bilayer of a-SiO2 on top of a-InGaZnO4, added N atom (bonded to 1 Si at 1.70 Å, 2 Zn at 1.95 to 2.18 Å and 1 In at 2.15 Å; 0.2 Å into the amorphous InGaZnO4 from the interface) at an O vacancy with 2 N in place of 2 O beside it (charge +2; 1.1 Å into the amorphous InGaZnO4 from the interface) in a stack by HSE06 ΔSCF (remark: atoms' shifts narrowly missed their lab check; one small model of the interface; includes a wider rearrangement of the stack; an unsure alignment) => N 1s BE vs. amorphous InGaZnO4 VBM (calibrated to one measured line) 393.86 eV
(111) surface of TiN with a full NH overlayer where the next nitrogen layer would lie, N atom (bonded to N and 3 Ti of the surface) of adsorbed atomic N, at a coverage of 1.08/nm² by RPBE ΔSCF on r2SCAN+rVV10 geometries (remark: its lab check passed, but had no case like this; an idealized termination; a bond of the surface opens) => N 1s BE (vs. EF, one-point calibration to experiment) 397.45 eV, N 1s core-level shift with respect to the substrate line 0.23 eV
hydroxyl-covered monoclinic HfO2(-111) with OH densities of 2.3 nm⁻² (terminal) and 2.3 nm⁻² (bridging), N atom (in C6H17HfN3; bonded to 2 C and Hf, and to Hf of the surface; N-C 1.48 Å, N-Hf 2.18 Å, N-surface Hf 2.39 Å) of the adsorbed product of the step O-Hf(NMe2)3* + O → O-Hf(NMe2)2(NMeCH2)* + OH (earlier: Hf(NMe2)4 binds at O-H and loses NMe2 as HNMe2), at a coverage of 0.76/nm² by HSE06 ΔSCF on r2SCAN+rVV10 geometries (remark: its lab check passed, but had no case like this; the product may have lower forms) => N 1s core-level binding energy (CLBE, from the surface's pre-adsorption vacuum level, aligned to one measured peak) 403.32 eV
amorphous HfO2 sandwiched between TaN(001) electrodes with 4.8 additional O atoms/nm², added N atom (bonded to 2 Ta at 1.87 to 2.00 Å and 1 Hf at 2.12 Å; 1.6 Å into the amorphous HfO2 from the electrode's outer plane) at interstitial N (1.6 Å into the amorphous HfO2 from the electrode's outer plane) in a stack by PBEsol ΔSCF on r2SCAN geometries (remark: atoms' shifts narrowly missed their lab check; one small model of the interface; the stack has a lower, rebuilt form; includes a wider rearrangement of the stack) => Fermi-level-referenced N 1s binding energy (calibrated with one measured line) 396.24 eV, ΔEB(N 1s) relative to the electrode-interior average without the defect -2.06 eV, N 1s binding energy shift due to initial-state effects, relative to the line averaged over the electrode interior before the defect is introduced -2.30 eV, N 1s CLS, final-state part (ref. electrode interior mean, no defect) 0.24 eV
α-cristobalite SiO2(101) with 4.9 Q³ silanols/nm², N atom (in C6H18N3Zr; bonded to 2 H and Zr; accepting an H bond from O) of the adsorbed product of the step O-Zr(NEtMe)3* + NH3 → O-Zr(NH2)(NEtMe)2* + HNEtMe (earlier: Zr(NEtMe)4 binds at O-H and loses NEtMe as HNEtMe), at a coverage of 0.61/nm² by HSE06 ΔSCF on r2SCAN+rVV10 geometries (remark: its lab check passed, but had no case like this; the product may have lower forms) => N 1s core-level binding energy (CLBE, from the surface's pre-adsorption vacuum level, aligned to one measured peak) 403.36 eV
clean β-Si3N4(10-10) surface, N atom (bonded to 2 H and C, and to Si of the surface) of intact adsorbed aniline, at a coverage of 0.76/nm² by HSE06 ΔSCF on r2SCAN+rVV10 geometries (remark: its lab check passed, but had no case like this; at best metastable, as a reacted form is lower; a bond of the surface opens) => N 1s core-level binding energy (CLBE, from the surface's pre-adsorption vacuum level, aligned to one measured peak) 408.70 eV, N 1s core-level shift with respect to the substrate line 5.11 eV
clean (110) surface of molybdenum, N atom (bonded to 2 C and Si, and to Mo of the surface) of intact adsorbed SiH3(NEt2), at a coverage of 0.89/nm² by PBEsol ΔSCF on r2SCAN+rVV10 geometries (remark: its lab check passed, but had no case like this; at best metastable, as a reacted form is lower) => N 1s BE (vs. EF, one-point calibration to experiment) 398.83 eV
bare AlN(10-10), surface N atom (bonded to 3 Al, and to C of the adsorbate; 0.1 Å above the adsorbate-free surface's top heavy atom; one of 2 alike) beside reacted dicobalt hexacarbonyl tert-butylacetylene (rearranged), coverage 0.59 per nm² by PBEsol ΔSCF on r2SCAN+rVV10 geometries (remark: its lab check passed, but had no case like this; other products may be lower) => N 1s core-level binding energy (CLBE, from the surface's pre-adsorption vacuum level, aligned to one measured peak) 403.18 eV, N 1s core-level shift with respect to the substrate line 1.82 eV
OH-terminated amorphous Al2O3 (7.2 OH nm⁻²), N atom (bonded to 2 H and C, and to Al of the surface) of intact adsorbed EtNH2, at a coverage of 0.90/nm² by PBEsol ΔSCF on r2SCAN+rVV10 geometries (remark: one small patch, and a learned potential made the glass; the surface is metastable, as it has a lower form) => N 1s core-level binding energy (CLBE, from the surface's pre-adsorption vacuum level, aligned to one measured peak) 405.95 eV
bare anatase TiO2(101), N atom (bonded to 2 C and Si, and to Ti of the surface; one of 2 alike) of intact adsorbed SiH(NMe2)3, coverage 0.86 per nm² by HSE06 ΔSCF on r2SCAN+rVV10 geometries (remark: its lab check passed, but had no case like this; at best metastable, as a reacted form is lower) => N 1s core-level binding energy (CLBE, from the surface's pre-adsorption vacuum level, aligned to one measured peak) 404.71 eV
clean (110) surface of tungsten, N atom (bonded to 2 C and Sn, and to W of the surface; one of 2 alike) of intact adsorbed Sn(NMe2)4, at a coverage of 0.88/nm² by r2SCAN ΔSCF on r2SCAN+rVV10 geometries (remark: its lab check passed, but had no case like this; at best metastable, as a reacted form is lower) => N 1s BE (vs. EF, one-point calibration to experiment) 398.07 eV
Ru(0001), with a full layer of H in fcc hollows, N atom (bonded to H, C and Si; one of 2 alike) of intact adsorbed SiH2(NHtBu)2, coverage 0.63 per nm² by r2SCAN ΔSCF on r2SCAN+rVV10 geometries (remark: its lab check passed, but had no case like this; at best metastable, as a reacted form is lower) => N 1s BE (vs. EF, one-point calibration to experiment) 397.80 eV
H/Ge(100)-(2×1) (1 ML, one H per dimer atom), N atom (in F2N; bonded to 2 F, and to Ge of the surface) of reacted NF3 (split into F2N (on Ge) and F (on Ge)), at a coverage of 0.78/nm² by r2SCAN ΔSCF on r2SCAN+rVV10 geometries (remark: other products may be lower; less sure, as electrons probably drifted into a level that the hole pulls down) => N 1s core-level binding energy (CLBE, from the surface's pre-adsorption vacuum level, aligned to one measured peak) 406.34 eV